We ran DFT-PBE on rhombohedral ordered Al0.5Ga1.5O3 in No. 146 and found that its effective mass of electrons is 0.26 m₀. We ran DFT-PBEsol on tetragonal Cs2GeSnCl6 in No. 123 (remark: doubtful: the gap is so narrow that the bands may be inverted) and found that its effective mass of electrons is 0.13 m₀. When zincospiroffite (Zn2Te3O8) is calculated with DFT-r2SCAN (remark: doubtful), the effective mass of electrons is 1.94 m₀. When tetragonal ordered Hf0.5Ti0.5O2 in No. 115 is calculated with PBEsol+U (remark: doubtful), the effective mass of electrons is 1.09 m₀. When monoclinic Mo2W2S3Te5 in No. 6 (-1.2% biaxial strain in the (001) plane) is calculated with rev-vdW-DF2 (remark: doubtful: the gap is so narrow that the bands may be inverted), the effective mass of electrons is 0.58 m₀. When Ga4P3As in Cm (+3% uniaxial strain along [010], other dimensions held) is calculated with revPBE+D3(BJ), the effective mass of electrons is 0.08 m₀. When cubic KNaO in No. 216 is calculated with DFT-PBEsol, the effective mass of electrons is 0.36 m₀. When rhombohedral ordered Mg0.2Zn0.8S in No. 160 (at 8 GPa) is calculated with BLYP, the effective mass of electrons is 0.19 m₀. When orthorhombic ZrAl2O5 in No. 63 (+2% biaxial strain in the (001) plane) is calculated with DFT-PBEsol (remark: doubtful), the effective mass of electrons is 4.74 m₀. We ran PBE+D3(BJ) on rhombohedral AlInCdO4 in No. 160 (+1.5% biaxial strain in the (0001) plane) and found that its effective mass of electrons is 0.22 m₀. When tetragonal lanthanum copper oxyselenide (LaCuOSe) in No. 129 is calculated with AM05, the effective mass of electrons is 0.62 m₀. When rhombohedral Ta2LiNaO6 in No. 146 (-3% uniaxial strain along [1-100]) is calculated with DFT-PBEsol, the effective mass of electrons is 0.85 m₀. We ran revPBE on Sr2ZrPbO6 in P4/mmm and found that its effective mass of electrons is 0.22 m₀. We ran GFN1-xTB (tight binding) on SnSi4C5 in R3m (+1.5% biaxial strain in the (10-10) plane, other dimensions held) (remark: doubtful) and found that its effective mass of electrons is 0.67 m₀. When BiFeO3 in P4mm (+1.6% biaxial strain in the (001) plane) is calculated with mBJ, the effective mass of electrons is 0.44 m₀. When tetragonal Zr2GeSiO8 in No. 82 (-1.2% uniaxial strain along [001]) is calculated with DFT-PBE, the effective mass of electrons is 1.62 m₀. We ran DFT-PBEsol on orthorhombic PbRb2O3 in No. 63 and found that its effective mass of electrons is 0.42 m₀. We ran DFT-PBEsol on monoclinic Ta2LiKO6 in No. 5 (remark: doubtful) and found that its effective mass of electrons is 2.15 m₀. When monoclinic AlGa3P3As in No. 8 (+1.5% uniaxial strain along [010]) is calculated with WC (remark: doubtful), the effective mass of electrons is 0.34 m₀. When trigonal K2Ge2Si2O7 in No. 164 is calculated with DFT-PBE, the effective mass of electrons is 0.63 m₀. We ran WC on trigonal PdK2C2 in No. 164 (-1.5% biaxial strain in the (10-10) plane) (remark: doubtful) and found that its effective mass of electrons is 0.34 m₀. When tetragonal SnZrSr2O6 in No. 123 is calculated with DFT-PBE, the effective mass of electrons is 0.33 m₀. We ran DFT-PBE on monoclinic GeSiN2O in No. 4 (+2.25% biaxial strain in the (100) plane) and found that its effective mass of electrons is 0.41 m₀. We ran DFT-PBE on a sheet of GeBi2Te4 (+1.6% uniaxial strain in its plane, at right angles to a shortest lattice vector, other dimensions held) and found that its effective mass of electrons is 0.11 m₀.